melt-quenched amorphous InGaZnO4 (quench rate 3 K/ps), Zn atom (bonded to 4 O; 2.41 Å from the defect) at interstitial H (charge +1; as a hydroxyl; nearest metals Zn at 2.4 Å, In at 2.6 Å, In at 2.7 Å, Zn at 2.9 Å and Zn at 3.0 Å)
functional: DFT-r2SCAN
remark: such values missed their lab check; a learned potential made the glass
⁶⁷Zn quadrupole coupling constant (C_Q): 14.8 MHz
asymmetry parameter of the nuclear quadrupole interaction: 0.71